Simulation summary

According to r²SCAN+U+rVV10, Br2 I1 Mn1 (Cm) has a mean atomic volume of 30.1 Å³/atom. According to r2SCAN, O9 Sr3 Ti2 Zr1 (P-3m1) has an effective mass of electrons of 0.74 m_e. According to r2SCAN, C1 La2 Pd1 Ru1 (P4/mmm) has an average Bader volume per La atom of 21.9 Å³, an average Bader volume per Ru atom of 23.1 Å³, an average Bader volume per Pd atom of 29.3 Å³ and an average Bader volume per C atom of 12.3 Å³. According to r²SCAN+rVV10, Bi1 Cs4 La3 S8 (R-3m) has an ab-plane hole mass of 1.1 m_e and a mh* along c of 4.4 m_e. According to r2SCAN, Ti6PtBi2 (P-62m) has a G of 45.0 GPa, a Young's modulus E of 118 GPa, a lateral contraction ratio ν of 0.31, a ρ of 8.71 g/cc, an incompressibility K of 103 GPa and a universal anisotropic index of 0.52. According to r2SCAN, Au1 Ca1 Mg4 (Pmma) (remark: metallic, and in good metals electrons carry most of the heat) has a K/G of 1.84, a speed of longitudinal sound waves of 4.37 km s⁻¹, a sound velocity vT (shear mode) of 2.46 km s⁻¹, a mean sound speed of 2.73 km s⁻¹, a ΘD of 282 K and a glass limit of κ_lat of 0.62 W/(m·K). According to r²SCAN+rVV10, Ca1 Sr3 Te8 Y3 (R-3m) has a calculated band gap with SOC of 0.00 eV. At the r2SCAN level, La1 Rh6 Si4 (P-6m2) shows an occupation n_5d per La atom of 2.2, an occupied La 5d band centre relative to EF of -3.14 eV, an occupation n_4f per La atom of 0.2, an occupied La 4f band centre relative to EF of -2.09 eV, an occupation n_4d per Rh atom of 8.4 and an occupied Rh 4d band centre relative to EF of -2.99 eV. At the r2SCAN level, the Mössbauer signal from 119Sn nuclei in Mn1 Ru1 Sn1 Ta1 (F-43m) shows a tin isomer shift referenced to SnO2 or CaSnO3 of 1.12 mm/s and an electric quadrupole splitting at the tin nucleus of 0.00 mm/s. According to r2SCAN, O6 Sc3 Y1 (Ia-3) has an Eg (r2SCAN, no SOC) of 4.18 eV. At the r2SCAN level, Ga6Cr4Se15 (Cm) shows a mean atomic volume of 23.6 Å³/atom. At the r2SCAN level, La3 Pt2 Zn4 (C2/m) shows an imaginary part of the interband dielectric function at 0.5 eV of 95, an imaginary part of the interband dielectric function at 0.75 eV of 65, an imaginary part of the interband dielectric function at 1 eV of 45, an imaginary part of the interband dielectric function at 1.25 eV of 31, an imaginary part of the interband dielectric function at 1.5 eV of 22 and an imaginary part of the interband dielectric function at 2 eV of 9.3. At the r²SCAN+rVV10 level, O5 V2 (C2/m) shows a second-order elastic constant C11 of 221 GPa, a second-order elastic constant C12 of 124 GPa, a second-order elastic constant C13 of 57.8 GPa, a second-order elastic constant C22 of 266 GPa, a second-order elastic constant C23 of 42.3 GPa and a second-order elastic constant C33 of 48.6 GPa. According to r²SCAN+SOC, ordered Mg0.25Hg0.25Zn0.5Se (I-42m) has a depth of the split-off band below the valence-band maximum of 0.34 eV, a valence-band spin-splitting energy of 0.00 meV, a conduction-electron spin splitting of 0.00 meV and a CB spin-splitting coefficient α of 0.06 eV Å. According to r2SCAN, Pd8 Sb2 Sc1 (Immm) has an average Bader volume per Sc atom of 9.9 Å³, an average Bader volume per Pd atom of 17.5 Å³ and an average Bader volume per Sb atom of 17.7 Å³. At the r²SCAN+SOC level, As3 Li3 Mg5 Sn1 (R3m) shows a valence-band spin-splitting energy of 0.00 meV and a conduction-electron spin splitting of 0.00 meV.